Computed values

At the HSE06+BSE level, RbTaO3 (space group Cmmm) (in the KTaO3 lattice) shows a 589 nm refractive index with excitonic contributions included of 2.267. At the DFT-LDA level, CaIrP (space group P-6m2) shows a ΔH_f of -0.94 eV/atom.